Calculated properties

Calculations on trigonal CdS (space group P3m1) (+1.5% equibiaxial strain in (0001)) with r²SCAN yield a lattice strain Δd/d0 of the (0001) planes of -1.384 %.

Calculations on trigonal NbS₂Se₂Ta (space group P3m1) (-3% equibiaxial strain in (0001)) with PBE+D3(BJ) yield a lattice strain Δd/d0 of the (0001) planes of 0.992 %.

With GGA-PBEsol, we obtain for 3R-CaSi₂ (-2.4% equibiaxial strain in (0001)) a lattice strain Δd/d0 of the (0001) planes of 0.966 %.

With PBE+D3(BJ), we obtain for ZrSnSSe3 (space group P3m1) (+1% biaxial strain in the (0001) plane) a lattice strain Δd/d0 of the (0001) planes of -0.609 %.

Calculations on LiNbO3-type MnO₃Ti (-0.75% equibiaxial strain in (0001)) with GGA-PBEsol yield a lattice strain Δd/d0 of the (0001) planes of 0.727 %.

With r²SCAN, we obtain for MgCdSnGeO6 (space group R3) (-1.5% biaxial strain in the (0001) plane) a lattice strain Δd/d0 of the (0001) planes of 1.239 %.

With GGA-PBE, we obtain for Sc4InN5 (space group R-3m) (-0.8% biaxial strain in the (0001) plane) a lattice strain Δd/d0 of the (0001) planes of 0.369 %.

With rev-vdW-DF2, we obtain for rhombohedral Bi₂GeSnTe₅ (space group R3m) (-0.5% equibiaxial strain in (0001)) a lattice strain Δd/d0 of the (0001) planes of 0.468 %.